Simulation summary

According to AFQMC on cohesion (against r²SCAN), delafossite CuGaO₂ (R3̄m, #166) has an AFQMC correction to the cohesive energy of 0.00 eV atom⁻¹.
At the AFQMC on cohesion (against r²SCAN) level, cubic KNa₂P (Fm3̄m, #225) shows an AFQMC correction to the cohesive energy of 0.03 eV atom⁻¹.
At the AFQMC on cohesion (against r²SCAN) level, cubic Cs₂NaTlH₆ (Fm3̄m, #225) shows an AFQMC correction to the cohesive energy of 0.02 eV atom⁻¹.
At the AFQMC on cohesion (against r²SCAN) level, ZnBe5N4 (P3m1) shows an AFQMC correction to the cohesive energy of -0.11 eV atom⁻¹.
At the AFQMC on cohesion (against r²SCAN) level, chalcopyrite BeSiN₂ (I4̄2d, #122) shows an AFQMC correction to the cohesive energy of -0.01 eV atom⁻¹.
According to AFQMC on cohesion (against r²SCAN), monoclinic NaCuF₄ (C2/m, #12) has an AFQMC correction to the cohesive energy of -0.25 eV atom⁻¹.
At the AFQMC on cohesion (against r²SCAN) level, rhombohedral Pb₂MgTeO₆ (R3̄, #148) shows an AFQMC correction to the cohesive energy of 0.06 eV atom⁻¹.
At the AFQMC on cohesion (against r²SCAN) level, tetragonal KAlSiO₄ (I4̄, #82) shows an AFQMC correction to the cohesive energy of 0.00 eV atom⁻¹.